Calculated properties

hexagonal BN, C-vacancy pair (CN–VB), at the measured lattice, charge -1, spin 1/2, about C1 symmetry, nucleus: B with 3 N at 1.42 to 1.47 Å, 2.4 Å from the atom with the most spin by r2SCAN on HSE06 geometries (remark: a lower, rearranged state exists; in a test radical the isotropic part was over 25% off the all-electron value) => isotropic component of the boron-11 hyperfine interaction 1.51 MHz, axial part b of the boron-11 hyperfine tensor (where A∥ = a + 2b) 1.65 MHz